{"formula": "CuTeCl", "sg": "Cmcm", "xc": "r²SCAN", "net magnetization [Bohr magnetons per atom]": 0.00}
{"formula": "Nb2In7C", "sg": "R3m", "xc": "r²SCAN", "net magnetization [Bohr magnetons per atom]": 0.00}
{"formula": "PdCuAl2", "sg": "Fm-3m", "xc": "r²SCAN", "formation energy from the elements [eV/atom]": -0.57}
{"formula": "CuBe", "sg": "P2_13", "xc": "linear response in PBEsol", "total EPC strength": 0.65}
{"formula": "LiSiAsS", "sg": "P3m1", "xc": "HSE", "calculated band gap Eg [eV]": 2.22}
{"formula": "Y2ZnO2", "sg": "I4/mmm", "xc": "r²SCAN, from the optical spectrum", "Drude plasma frequency [eV]": 4.56}
{"formula": "NaTi3N4", "sg": "Cmmm", "xc": "r²SCAN", "atomic volume [A^3/atom]": 9.8}
{"formula": "V2RuSi", "sg": "F-43m", "xc": "r²SCAN", "solar absorptance of a flat surface [%]": 49, "negative of the ratio of the real to the imaginary part of the permittivity at 633 nm": 0.00, "R(633 nm) [%]": 55, "light transmittance τv of a layer of thickness 10 nm under daylight illumination [%]": 12, "polarization contrast in reflectance at 633 nm [points]": 0, "mean imaginary relative permittivity ε″ due to interband transitions in the 800–2500 nm range": 11.8}